DFT results

Si(100)(2×1) with 0.5 ML OH and 0.5 ML H paired on each dimer, with OH confined to one side of the row, reacted 1,3-dimethylimidazol-2-ylidene (turned into C5H9N2 (with H from the slab, with no bond to the surface)), coverage 0.85 × 10¹⁴ cm⁻² by r2SCAN on r2SCAN+rVV10 geometries (remark: other products may be lower) -> shift of the vacuum level by the adsorbate (relative to the adsorbate-free surface) -1.26 eV
SiO2(101) (α-cristobalite, 4.9 Si–CH3 nm⁻²), reacted F2 (split into CH3F (with CH3 from the slab, with no bond to the surface) and F (on Si)), coverage 0.61 × 10¹⁴ cm⁻² by r2SCAN on r2SCAN+rVV10 geometries (remark: other products may be lower) -> shift of the vacuum level by the adsorbate (relative to the adsorbate-free surface) 0.37 eV
amorphous Al2O3 with 7.2 OH per nm², intact adsorbed Ti(OMe)4, coverage 0.90 per nm² by r2SCAN on r2SCAN+rVV10 geometries (remark: one small patch, and a learned potential made the glass; the surface is metastable, as it has a lower form) -> shift of the vacuum level by the adsorbate (relative to the adsorbate-free surface) -0.60 eV
hydroxyl-covered monoclinic HfO2(-111) with OH densities of 2.3 nm⁻² (terminal) and 2.3 nm⁻² (bridging), reacted CF3COOH (split into C2F3O2 (on Hf) and H (on O)), coverage 0.76 × 10¹⁴ cm⁻² by r2SCAN on r2SCAN+rVV10 geometries (remark: other products may be lower) -> shift of the vacuum level by the adsorbate (relative to the adsorbate-free surface) 0.07 eV
bare AlN(10-10), reacted H2O2 (split into O2 (on Al) and 2 × H (on N)), coverage 1.08 per nm² by r2SCAN on r2SCAN+rVV10 geometries (remark: other products may be lower) -> shift of the vacuum level by the adsorbate (relative to the adsorbate-free surface) 0.81 eV
β-Si3N4 (0001) facet functionalized with NH2 at 6.0/nm² and NH at 6.0/nm², adsorbed product of the step N-H* + SiH2I2 → N-SiH2I* + HI, coverage 0.67 × 10¹⁴ cm⁻² by r2SCAN on r2SCAN+rVV10 geometries (remark: the product may have lower forms) -> shift of the vacuum level by the adsorbate (relative to the adsorbate-free surface) 0.56 eV
clean surface of InGaZnO4 in the amorphous phase, intact adsorbed SiH3(NiPr2), coverage 0.86 × 10¹⁴ cm⁻² by r2SCAN on r2SCAN+rVV10 geometries (remark: one small patch, and a learned potential made the glass; partly dissociated, with a bond stretched by over 18%; at best metastable, as a reacted form is lower; a bond of the surface opens) -> shift of the vacuum level by the adsorbate (relative to the adsorbate-free surface) -1.47 eV
clean monoclinic ZrO2(-111) surface, reacted Si2H6 (split into SiH3 (on O) and SiH3 (on Zr)), coverage 0.75 × 10¹⁴ cm⁻² by r2SCAN on r2SCAN+rVV10 geometries (remark: other products may be lower) -> shift of the vacuum level by the adsorbate (relative to the adsorbate-free surface) 0.22 eV